Calculated properties

formula, system, method, remark, net magnetic moment (spin only) in charge state -1 [μB], "shortest bond distance from the O atom, to a neighbouring Si, charge state -1 [Å]", IAO charge on the oxygen atom (q = -1) [e], "maximum on-site spin moment from Hirshfeld partitioning, on C, charge state -1 [μB]"
interstitial O near the interface of SiO2 on 4H-SiC(11-20), "0.8 Å into the amorphous SiO2 from interface 1, bonded to 2 Si at charge 0, bonded to 2 Si at charge -2", DFT-HSE06, one site in one model; its rebonding leaves an atom further out short of a bond; its depth differs with its charge, 1, 1.576, -0.92, 0.58